- cubic TiAu2Cd (Fm-3m, No. 225): WC density of electronic states g(E) within roughly 0.2 eV on either side of the Fermi level 0.573 states/eV per atom, average vF 4.683 10⁵ m/s
- SnPbMg2SeTe3 (Pm): SevenNet-l3i5 (machine-learned potential) polycrystalline shear modulus in the Voigt-Reuss-Hill approximation 9.21 GPa, Hill-averaged Young's modulus 24.98 GPa, Poisson's ratio (Hill) 0.356, longitudinal acoustic velocity (polycrystalline average) 2.828 km s⁻¹, S-wave velocity of the polycrystalline material 1.339 km s⁻¹, Debye characteristic temperature from elastic data 138.8 K